* As2 In4 P1 Sb1 in Pmm2: PET-OMAD-S (machine-learned potential) θ$_D$ from the mean sound velocity 224.9 K
* Mo3 S5 Te1, isolated sheet: vdW-DF2 (remark: doubtful) EA 4.3 eV
* Ge3Si3N8 in Pm, +3% biaxial strain in the (100) plane, other dimensions held: DFT (PBE) (remark: doubtful) E$_{strained}$ − E$_{unstrained}$ 28.30 meV/atom
* Te2 W1, isolated sheet: MS2 ionization energy 4.8 eV
* YAlS3 in R32: DFT (PBEsol) calculated electronic band gap 1.7 eV
* ordered Sc$_{0.5}$In$_{0.5}$N in P4/mmm, at p = 3 GPa: DFT (PBEsol) average volume per atom 12 A^3/atom
* NbMo in P2/m: DFT (PBEsol) DOS within ~0.2 eV of E$_F$ 0.613 states/eV per atom
* Ag5 Cu1 Sn2 in Pm, ε_[001] = -0.5%, uniaxial: DFT (PBEsol) lattice parameter along the a axis 5.058 Å, cell length b 4.712 Å, lattice constant c 5.860 Å, crystallographic density D$_x$ 9.992 g/cm^3, average nearest-neighbor distance ⟨d$_{NN}$⟩ 2.848 Å, shortest Ag nearest-neighbour distance 2.812 Å